r2SCAN+rVV10 run on H-terminated Si(100)-(2×1) (one H per dimer atom), band of the antisymmetric C-H stretch of CH3 bonded to O (the lower in wavenumber of 2 such; 2 modes per cell) at the reacting site after the step Si-H* + Si(nPr)(OMe)3 → Si-Si(nPr)(OMe)2* + MeOH, in-plane cell area of 1.2 nm² (remark: the product may have lower forms) finished: avg. bond length (stretching bonds) = 1.096 Å, longitudinal interatomic force constant (Cartesian IFC) of the bond = 28.9 eV/Å²